DFT results

When the reaction [C5H9O2]* + MoO2Cl2 → Cl* + [C5H9O2]MoO2Cl at a full inhibitor layer of pivalic acid (bound by tBuCOOH + OH* → C5H9O2* + H2O; 2.8 per nm²) on a-SiO2 with an OH site density of 4.1 sites/nm² (1.45 nm² surface unit cell, gas-phase pressure of 10 Pa) is calculated with transition-state theory on ωB97M-V//r2SCAN+rVV10 (remark: not checked against measurements; one patch of a glass that a learned potential made; the slab has a lower form; with estimated vibrations), the log k (base 10, k in s⁻¹) for the surface reaction from the adsorbed state at 400 °C is -0.5.